| compound | space group | theory | result |
|---|---|---|---|
| CrSnO4 | C2/m | r²SCAN+U | shear modulus 106 GPa; modulus of elasticity in tension 272 GPa; Poisson's ratio 0.29; D_calc 5.99 g/cm³; bulk modulus of elasticity 207 GPa; elastic anisotropy (universal index) 2.0 |
| Sc3CSb | Pm-3m | r²SCAN | imaginary part of the interband dielectric function at 0.5 eV 6.9; imaginary part of the interband dielectric function at 0.75 eV 12; imaginary part of the interband dielectric function at 1 eV 26; imaginary part of the interband dielectric function at 1.25 eV 20; imaginary part of the interband dielectric function at 1.5 eV 15; imaginary part of the interband dielectric function at 2 eV 8.4 |